First-principles data

At the rev-vdW-DF2 level, an Al(CH3)2 adsorbate on Al-terminated Al3Ti(110) bearing 17.9 Ti atoms nm⁻² (supercell area of 1.4 nm²) (remark: the surface itself rearranges; the program warned about an electronic state; the layer rearranges into a lower form than its reference) shows a change in work function due to adsorption of -0.15 eV and a highest unscaled harmonic adsorbate frequency ω_max of 2973 cm^-1.

According to ωB97M(2) with measured sublimation enthalpies and rev-vdW-DF2's formation energy of the solid, the reaction 2 Ni(iPr-dad)2(g) + 3 [Al(CH3)2Cl]2(g) → Ni2Al3(s) + 3/2 AlCl3(g) + 3/2 AlCl(g) + 12 CH3CCH(g) + 8 HCN(g) + 22 H2(g) (iPr-dad: 1,4-diisopropyl-1,4-diazabutadiene) (remark: the same calculation in ωB97M-V missed its lab check) has a reaction enthalpy at 298 K of 41.90 eV.

According to GGA-PBEsol, a single TiOCl2 sheet adopting the NbOI2 crystal structure (homogeneous polarization reversal with the lattice held fixed) (remark: not checked against measurements) has a polarization switching barrier of 102.74 meV per 8-atom cell.

At the RPBE//rev-vdW-DF2 level, the splitting of surface-bound CH3CH2I into surface-bound CH2CH2I and one hydrogen adatom on rhodium (111) precovered with methylcyclopentadienyl at an areal density of 1.9 nm⁻² (supercell area of 1.57 nm²) (remark: any barrier to entering the layer is left out; only an estimate, as no saddle converged; a reactant or product has no intact minimum; further bonds break past the saddle) shows a TS energy vs. gas-phase reactant of 1.45 eV.

According to ωB97X-D3(BJ), gaseous La(NHMe)3⁻ (doublet, anion of: tris(methylamido)lanthanum) has a La Hirshfeld charge of 0.17 e, a Hirshfeld charge on each methylamido ligand of -0.39 e, a La Hirshfeld spin population of 0.89 and a Hirshfeld spin population on each methylamido ligand of 0.03.

At the r²SCAN level, an O atom (bonded to 4 Zn; 2.65 Å from the defect) at an O vacancy holding two H (charge +2; as one H on metal and a hydroxyl; the missing O was bonded to 1 In and 3 Zn; nearest metals Zn at 1.7 Å, In at 1.9 Å, Zn at 2.2 Å, Zn at 2.7 Å and In at 3.3 Å) in amorphous In-Zn oxide (In:Zn = 1:2) (remark: not checked against measurements; a learned potential made the glass; without the cell's charged background, about 0.2 eV higher per unit of positive charge; with the core hole its sign may differ) shows an initial-state oxygen 1s core-electron binding energy minus its mean value in the film without defects of 0.23 eV and an initial-state O 1s core-level binding energy shift relative to the same atom in the defect-free structure of 0.03 eV.

At the ωB97M-V without VV10//ωB97X-D3(BJ) level, gaseous Pt(CO)2(py) (name: dicarbonyl(pyridine)platinum) shows a total dipole moment of 7.13 D.

At the GGA-PBEsol level, diffusion of the pair of substitutional Ni and a vacancy on Si sites in bulk C54 TiSi2 (remark: not checked against measurements) shows an E_m of 0.80 eV.

At the r2SCAN ΔSCF level, an O atom (bonded to 3 Al at 1.76 to 2.01 Å; 3.5 Å from the defect's centre; 3.5 Å into the amorphous Al2O3 from the electrode's outer plane) at La on Al's site (2.4 Å into the amorphous Al2O3 from the electrode's outer plane) in a stack of amorphous Al2O3 film with Mo(110) top and bottom electrodes and 6.2 × 10¹⁴ cm⁻² of extra oxygen (remark: atoms' shifts narrowly missed their lab check; one small model of the interface; the stack has a lower, rebuilt form) shows a ΔBE (O 1s, same atom, with defect minus without) of -0.38 eV.

At the HSE06 on r2SCAN geometries level, an O atom (bonded to 3 In and 1 Ga; 3.98 Å from the defect) at interstitial H (charge -1; as H on metal; nearest metals Ga at 1.8 Å, In at 2.0 Å, In at 2.7 Å, Ga at 3.2 Å and In at 3.4 Å) in a-In-Ga-O (cation ratio In:Ga = 1:2) (remark: such values missed their lab check; a learned potential made the glass; usually not the lowest form at this charge) shows a ¹⁷O NMR quadrupolar coupling parameter C_Q of 3.17 MHz.

At the HSE06 on r2SCAN+rVV10 geometries level, Pca2₁ Hf0.5Zr0.5O2 with 3.12% Sr on cation sites, compensated by vacancies on 1.56% of O sites ((001)-oriented film at -3% epitaxial strain, biaxial, one Zr16Hf15SrO63 special quasirandom structure, uniform switching through the t-phase) shows a calculated E_g (at the transition state) of 5.4 eV.

At the r2SCAN+rVV10 level, the band of the C-C stretch of CH3 bonded to C (mixed with the rock of CH3 bonded to C; skeletal bend at C bonded to three C and N; the highest in wavenumber of 3 such; 4 modes per cell) at the reacting site after the step O-H* + Mo(NtBu)2(NMe2)2 → O-Mo(NtBu)2(NMe2)* + HNMe2 on α-cristobalite SiO2(101) slab bearing 4.9 single silanols (≡Si-OH) per square nanometer of surface (1.6 nm² surface cell) (remark: not checked against measurements; the product may have lower forms) shows an infrared intensity per cell for polarization perpendicular to the surface of 16 km/mol.

According to RPBE ΔSCF on r2SCAN+rVV10 geometries, a C atom (in C6H14NSi; bonded to 3 H and C; one of 4 alike) of reacted SiH3(NiPr2) (split into C6H14NSi (on Ir) and 3 × H (on Ir)) on clean Ir(111) surface (coverage 0.98 × 10¹⁴ cm⁻²) (remark: not checked against measurements; other products may be lower; the hole is probably overscreened in this small cell; a charge-transfer final state, so the main line may lie higher) has a C 1s binding energy shift with respect to C bound to 3 H and another C in gaseous SiH3(NiPr2) (adsorbate-free surface's work function added) of -0.18 eV.

At the r2SCAN+rVV10 on rescaled rev-vdW-DF2 geometries level, near-surface N diffusion into the Al-terminated RuAl(100) slab (5.6 nitrogen adatoms per square nanometer (4 per cell), all left on the surface but the most weakly bound, which moves from its best surface site to its best buried site no deeper than 2.15 Å) (remark: not checked against measurements; the saddle leads to a state with another adatom moved) shows an E_a (overall, without ZPE) of 1.87 eV.

According to r2SCAN+rVV10, the band of the O-H stretch of hydrogen-bonded OH bonded to two Al and Hf (the higher in wavenumber of 2 such; one mode per cell) at the reacting site after the step O-H* + Hf(OMe)4 → O-Hf(OMe)3* + MeOH on hydroxylated α-Al2O3(0001) with a bridging OH density of 15.3 nm⁻² (1.4 nm² surface cell) (remark: such values missed their lab check in r2SCAN+rVV10; the product may have lower forms; rough for a hydrogen-bonded group) has an anharmonic vibrational frequency in the Morse approximation of 3523 cm^-1.

At the ωB97M-V//ωB97X-D3(BJ) level, the reaction Cr(CO)5(OH2)⁺(g) → Cr(CO)5⁺(g) + H2O(g) (remark: not checked against measurements; far from the other functionals; the double hybrid and the other functionals disagree; a ground state's spin is unsure) shows a D(0 K) of 1.37 eV.

According to B3LYP-D4/C-PCM with no outer waters, the aqueous species Pd(C3H3O4)(H2O)3⁺ (square planar, singlet, ligand bound by 1 carboxyl O, protonated at carboxyl O; ligand, in any protonation state: malonate) has a highest ν_harm of 3771 cm^-1.

At the optB86b-vdW on r2SCAN geometries level, Ir hopping between interstitial positions in palladium silicide (P-62m) (remark: not checked against measurements; the whole cell distorts, so it may depend on the cell's size) shows an in-plane migration barrier, (001) plane of 2.24 eV, a barrier to long-range 3D migration of 2.93 eV, a solution energy at the highest saddle point, relative to bulk Ir of 2.95 eV and an interstitial migration energy E_m along a path that never takes a substitutional site of 2.78 eV.

According to r2SCAN on HSE06 geometries, Ge on Al's site next to Hf on Al's site in wurtzite AlN (P63mc) (charge -1, spin 1/2, about Cs symmetry, nucleus: Al with 4 N at 1.88 to 1.90 Å, 5.3 Å from the atom with the most spin, mean of 2 alike) has a ²⁷Al C_Q of 1.54 MHz and a net spin within the atom's Voronoi cell of 0.004 electrons.

At the r2SCAN ΔSCF level, a Mo atom (bonded to 1 H at 1.81 Å and 10 Mo at 2.61 to 3.28 Å; bonded to the added H; in the electrode's outer plane) at interstitial H (1.6 Å into the monoclinic HfO2(010) from the electrode's outer plane) in a stack of Mo(110)/m-HfO2(010)/Mo(110) (+5.6 O/nm²) (remark: atoms' shifts narrowly missed their lab check; one small model of the interface) shows a Mo 3d5/2 core-electron binding energy (CEBE) from the Fermi level, with one-line calibration to experiment of 227.84 eV and a shift in the molybdenum 3d binding energy from its average in the interior of the electrode in the structure without the defect of -0.29 eV.

At the r2SCAN+rVV10 level, layered hexagonal (held flat) AlN with Zn on 4.17% of the cation sites and O on 4.17% of the anion sites (stress-free, one quasi-random Al46Zn2N46O2 cell) shows a volume per cation of 19.51 Å^3 and a c/a axial ratio of 1.261.

According to r2SCAN molecular dynamics, one impact of a neutral 5 eV H atom on restructured amorphous Si3N4 with fluorine and NH (normal incidence, aim point 0.1 Å from the highest-lying Si, line–atom distances 0.69 Å (F, 0.6 Å above top) and 0.10 Å (Si, 0.8 Å below top), 0 K slab) (remark: the total energy wasn't well conserved; one trajectory, not a mean; a learned potential made the glass) has an E_kin of the remaining atoms at the final time step (116 fs) of 0.69 eV, a change in potential energy ΔU at the end of the trajectory, t = 116 fs of 0.70 eV and an accumulated damping loss E_damp to the surrounding solid at the last time step (t = 116 fs) of 0.12 eV.

According to r²SCAN, substitutional Sn on an In site with added H near the amorphous HfO2/amorphous In3GaZn2O8 interface (z = 1.5 Å into amorphous In3GaZn2O8, with z = 0 at interface 1) (remark: one site in one model; its depth differs with its charge; not checked against measurements) has an E_b(H) at constant q = +1 (vs. free H atom, E_b > 0 means bound) of 2.32 eV.

At the RPBE//rev-vdW-DF2 level, the Al(CH3)3I* + Cu* → Al(CH3)2I* + Cu(CH3)* step on Al/Cu-terminated η2-phase CuAl(001) in the b < c < a axis setting (remark: the barrier may be too low, as DFT didn't follow the whole path) shows an activation energy relative to the separately adsorbed reactants of 0.40 eV.

At the r²SCAN level, the defect pair of chlorine and off-center fluorine, each replacing one molybdenum atom, in molybdenum (Im-3m) (supercell with 108 lattice sites) (remark: not checked against measurements; may include binding to the vacancy beside F; the two sharing one site, which wasn't tried, may be lower; the interaction reaches far, so further shells and periodic images may matter; only an order of magnitude, with no vibrational entropy) shows a log₁₀ K_pair at 100 °C (dilute-limit equilibrium ratio of pair concentration to the product of isolated-solute concentrations, all per host atom) of 24.5 and a log₁₀ K_pair at 400 °C (dilute-limit equilibrium ratio of pair concentration to the product of isolated-solute concentrations, all per host atom) of 13.5.

According to r2SCAN+rVV10 + harmonic transition-state theory on rescaled rev-vdW-DF2 geometries and vibrations, outward C diffusion at the N-terminated (10-11) surface of ε-TaN (carbon at 1.2 atoms/nm², resurfacing from the most favorable site at most 2.15 Å deep to the most favorable surface site) (remark: not checked against measurements; a host atom moved far off its site; metastable, as a structure with a displaced host atom lies lower; rough, as the saddle is mainly a motion of other atoms) has a lg(k/s⁻¹) at 200 °C of -0.7, a lg(k/s⁻¹) at 300 °C of 1.7 and a lg(k/s⁻¹) at 400 °C of 3.4.

According to HSE06, a Zr–Lu defect pair (Zr_Hf–Lu_Hf) in m-hafnium oxide (charge 0, spin 1/2, about C1 symmetry, nucleus: O with 2 Hf at 2.00 to 2.09 Å and 1 Lu at 2.14 Å, 2.86 Å from the atom with the most spin) has an isotropic ¹⁷O HFCC of -4.42 MHz, an axial component of the ¹⁷O hyperfine tensor, (A∥ − A_iso)/2 of -4.29 MHz, a quadrupolar coupling constant χ of oxygen-17 of 1.03 MHz, a η_EFG of 0.20, a net spin within the atom's Voronoi cell of 0.023 electrons and a s contribution to the site's PAW-sphere spin magnetisation of 0.001 electrons.

At the r2SCAN+rVV10 level, tetragonal (P42/nmc) ZrO2 with Sr on 6.25% of the cation sites and compensating vacancies on 3.12% of the O sites (clamped to the polar phase's (001) plane at 0% biaxial strain, in its own lowest orientation, one quasi-random Zr30Sr2O62 cell) (remark: this method missed its lab check; the tetragonal cell is distorted, and is tetragonal only on average) shows an energy difference from the polar Pca2_1 film, E − E_film(Pca2_1) of -0.9 meV per formula unit.

According to LAK on r2SCAN geometries, an O atom (bonded to 3 Ga and 1 Zn; to 2 Ga and 1 Zn without the defect; 3.96 Å from the defect) at interstitial H (charge +1; as a hydroxyl; nearest metals Zn at 2.4 Å, Ga at 2.4 Å, Ga at 2.6 Å, Zn at 2.6 Å and Ga at 2.8 Å) in a-Ga-Zn-O (cation ratio Ga:Zn = 2:1) (remark: such values missed their lab check; a learned potential made the glass; includes a lasting rearrangement of the glass) has a ¹⁷O NMR quadrupolar coupling parameter C_Q of -2.53 MHz.

At the r2SCAN+rVV10 on rescaled r2SCAN geometries level, He hopping between interstitial positions in tantalum (P4_2/mnm) (remark: not checked against measurements) shows a migration barrier for 3D diffusion without ZPE correction of 0.52 eV and an activation energy for three-dimensional migration including r2SCAN zero-point energy of 0.53 eV.

According to HSE06 on r2SCAN geometries, an O atom (bonded to 1 In and 2 Zn; 3.64 Å from the defect) at interstitial H (charge -1; as a hydroxyl; nearest metals Zn at 2.4 Å, Zn at 2.5 Å, Zn at 2.7 Å, Zn at 2.8 Å and In at 2.8 Å) in a-In-Zn-O (cation ratio In:Zn = 1:5) (remark: such values missed their lab check; a learned potential made the glass; it may ionize in a larger cell; metals trap two of the electrons, and in HSE06 such forms are almost never as stable as charge +1; includes a lasting rearrangement of the glass; the sign means little, as η is near 1) has a ¹⁷O NMR quadrupolar coupling parameter C_Q of -3.42 MHz.

According to r²SCAN, an O atom (bonded to 1 Mg at 2.05 Å and 3 Hf at 2.11 to 2.19 Å; bonded to the added Mg; 4.3 Å into the monoclinic HfO2(010) from the electrode's outer plane) at Mg on Hf's site (3.2 Å into the monoclinic HfO2(010) from the electrode's outer plane) in a stack of monoclinic HfO2(010) between TiN(001) electrodes (remark: one small model of the interface; the stack has a lower, rebuilt form) has a Bader charge on O in the ground state of -1.41 e and a number of extra electrons on the core-ionised atom in bands within approximately 1 eV of the Fermi level of 0.00.